First-principles data

## monoclinic ZrO2 [P21/c], vacancy–H complex (v_O–H_i), charge state 0, 3-fold coordinated O site, C1 symmetry
PBEsol at r²SCAN's lattice results
remark: the H fills the vacancy
mean H–Zr distance (defect H to 3 Zr neighbours): 2.148 Å